formula; functional; remark; transition-state electronic energy relative to the separated reactants (singlet path) [kJ/mol]
bimolecular gas-phase insertion step SiH2 + NiCl2 → Ni(SiH2Cl)Cl; ωB97M-V on a saddle from the learned potential OrbMol-v2; "not checked against measurements; DFT didn't confirm this saddle"; 62.4
bimolecular gas-phase exchange Ga(CH3)3 + Zn(C2H5)2 → Ga(C2H5)(CH3)2 + Zn(C2H5)(CH3); PBE0-D3(BJ) on a saddle from the learned potential OrbMol-v2; "not checked against measurements; DFT didn't confirm this saddle"; -25.8